Calculations on ErCo3Si2 (space group Imma) with DFT (r2SCAN) (remark: 4f moments left out) yield a net magnetization of 0.0 μ_B/atom.

With DFT (r2SCAN), we obtain for La2SiI (space group P63/mmc) a net magnetization of 0.0 μ_B/atom.

Calculations on Li3Mg2Pd3Ge3 (space group P3m1) with DFT (r2SCAN) yield a net magnetization of 0.0 μ_B/atom.

With r²SCAN+rVV10, we obtain for tetragonal AlKO$_{2}$ (space group No. 92) a net magnetization of 0.0 μ_B/atom.

With hybrid DFT (HSE06), we obtain for SrCaPb (space group Pnma) a net magnetization of 0.0 μ_B/atom.

Calculations on orthorhombic Ga$_{2}$ZnMo$_{3}$B$_{3}$ (space group No. 63) with DFT (r2SCAN) yield a net magnetization of 0.0 μ_B/atom.

With r²SCAN+rVV10, we obtain for orthorhombic SrRa$_{2}$I$_{6}$ (space group No. 71) a net magnetization of 0.0 μ_B/atom.

With DFT (r2SCAN), we obtain for monoclinic BeSi$_{2}$O$_{5}$ (space group No. 13) a net magnetization of 0.0 μ_B/atom.